First-principles data

| formula | space group | system | theory | remark | CBM depth below vacuum [eV] |
|---|---|---|---|---|---|
| barium aluminum sulfide (BaAl2S4) | - | thin (100)-oriented layer, about 8 Å thick, orientation given in the ordered crystal's axes, with tellurium in place of the outermost sulfur | vdW-DF-cx | - | 3.25 |
| InScYN3 | Pmmn | (010) slab, 4.7 Å thick film | HISS | - | 1.74 |
| CsRbLa2O4 | P-6m2 | (11-20) surface, 7.4 Å film | HSE06 | - | 0.70 |
| MgSrSi | Pnma | (100) slab, 15.5 Å thick film | HSE06 | - | 4.13 |
| Ge2Si2C | Cm | (010) slab, 3.6 Å thick film | LDA | - | 4.36 |
| BiKSeTe | R3m | (11-20) slab, 6.6 Å thick film | GGA-PBEsol | - | 3.43 |
| bismuth selenide bromide (BiSeBr) | P6_3mc | ultrathin sheet, 2-layer stack | r²SCAN-L | doubtful | 5.08 |
| Ba3Si2As4 | C2/c | (001) slab, 12.9 Å thick film | r²SCAN+D4 | - | 2.79 |